Simulation summary

r2SCAN gives rhombohedral lanthanum aluminum oxide a lattice parameter a of 5.368 angstrom, a c-axis lattice parameter of 13.11 angstrom, a density of 6.513 g/cm3, a mean nearest-neighbour distance of 2.027 angstrom and an average distance d_avg from Al to the 6 nearest atoms of 1.903 angstrom. Measurements on it find a = 3.792 Å (pseudocubic perovskite, single crystal, pseudocubic cell) and a density of 6.51 g/cm³ (rhombohedral perovskite).
PET-OMat-S (machine-learned potential) gives ordered In0.5Al0.5BP2 (Pm) an average volume per atom of 17.2 A^3/atom.
PET-OMat-S (machine-learned potential) predicts that CdB2O4 (Cccm) (+1.6% uniaxial strain along [100]) has an energy difference ΔE with respect to the unstrained lattice of 3.287 meV per atom and a uniaxial stress (tension positive) of 6.686 GPa.
PBEsol gives Sr2GeSe4 (P21/m) (cell parameters taken from Sr2GeS4) (remark: without LO-TO splitting) a highest optical phonon frequency at Γ of 311 cm-1.
PET-OMat-S (machine-learned potential) gives Sn3Te2Se (R32) (remark: without LO-TO splitting) a highest optical phonon frequency at Γ of 101 cm-1.
PET-OMat-S (machine-learned potential) gives Ta3ZrW2C3 (P3m1) (remark: doubtful: the cell is unstable against strain in DFT) a VRH shear modulus G of 110.7 GPa, an isotropic Young's modulus in the Voigt–Reuss–Hill (VRH) scheme of 286.6 GPa, a c11 of 421.1 GPa, a c12 of 126.8 GPa, a c13 of 139.6 GPa and a c33 of 439.7 GPa.
r2SCAN predicts that Cu3VSSe3 (R3m) has an average volume per atom of 21.1 A^3/atom.
HSE06 predicts that ordered In0.5Ga0.5 (P-6m2) has a mean density of states in a window of roughly ±0.2 eV centred on EF of 0.383 states/eV per atom and a ⟨vF⟩ of 15.61 10⁵ m/s.